Formula, Symmetry, System, Theory, Electron-phonon mass enhancement parameter λ, Electronic mean free path at T = 300 K [nm]
Ag3 Al1 Sr2, Cm, on the lattice of Sr2Zn3Al, DFT (PBEsol), 0.319, 6.247